Calculated properties

* Ac3CsSbAsTe2 (space group P2/m, monoclinic): hybrid DFT (HSE06) computed minimum direct band gap 0.98 eV, computed E_g^SOC 0.72 eV
* NaMo3Se3 (sodium molybdenum selenide) (space group P6_3/m, hexagonal): HSEsol computed minimum direct band gap 0.56 eV, theoretical density 6.32 g/cm³, decomposition energy (negative if stable) -40 meV atom⁻¹
* SrLu2S4 (space group Cmcm): hybrid DFT (HSE06) computed minimum direct band gap 2.58 eV, computed E_g^SOC 2.17 eV
* CsBa4Hf2Ta3O16 (space group P4/mmm): hybrid DFT (HSE06) computed minimum direct band gap 3.24 eV